Computed values

formula & system & theory & remark & result \\
\hline
gaseous P(SH) & name: (sulfanyl)phosphorus & ωB97M-V//ωB97X-D3(BJ) & not checked against measurements; a ground state's spin is unsure & IE_v 8.31 eV; adiabatic ionisation potential (AIP) 8.16 eV; vertical EA 1.27 eV; adiabatic EA 1.35 eV \\
HN(CH$_{3}$)$_{2}$* → N(CH$_{3}$)$_{2}$* + H* step on the Si-terminated RhSi(011) slab (MnP prototype, axes b < a < c) & - & optB88-vdW//rev-vdW-DF2 & not checked against measurements & energy change of the surface reaction, each species adsorbed on its own 0.11 eV \\